Computed values

Compound	Symmetry	Theory	Volume [Å³ per atom]
WIn2SbO8	Cmmm	DFT (PBEsol)	12